Computed values

bismuthinite (bismuth sulphide) (Pnma, orthorhombic), (100) biaxial strain, ε = +1.5%; MACE-MPA-0+D3(BJ) (machine-learned potential); energy difference ΔE with respect to the unstrained lattice: 2.906 meV atom⁻¹; mean biaxial stress (tension positive): 1.245 GPa
Ga₄AlBN₆ (R3, rhombohedral), ε = +2% along [0001], all other strain components zero; PBEsol; energy difference ΔE with respect to the unstrained lattice: 5.040 meV atom⁻¹; longitudinal stress in uniaxial tension (+) or compression (−): 7.850 GPa
Sc₃CoIn₂ (P4/mmm, tetragonal), (110) biaxial strain, ε = +2.4%; PET-OMat-S (machine-learned potential); energy difference ΔE with respect to the unstrained lattice: 9.661 meV atom⁻¹; mean biaxial stress (tension positive): 2.998 GPa
Ag₃CuCl₄ (I4̄2m, tetragonal), (100) biaxial strain, ε = +2.4%; PBEsol; energy difference ΔE with respect to the unstrained lattice: 0.856 meV atom⁻¹; mean biaxial stress (tension positive): 0.251 GPa